Computed values

compound, symmetry, system, functional, average displacement of first-nearest-neighbor atoms away from the defect site [angstrom], maximum host-atom displacement [angstrom]
HfGe2SiO8, Pm, "neutral vacant Ge site (Va_Ge) (site 1 of 2), 48 atoms/cell", r2SCAN, 0.158, 0.273
V2NiAu, P4/mmm, "neutral vacant Au site (Va_Au), 32 atoms/cell", r2SCAN, -0.078, 0.104